Simulation summary

Task: estimate the DFT-HSE06 result for Al3B2Sb5 (Imm2).
Answer: computed band-gap energy 0.84 eV

Q: What does DFT-PBEsol give for MgRhZn (Pm)?
A: The volume is 14.7 Å³/atom.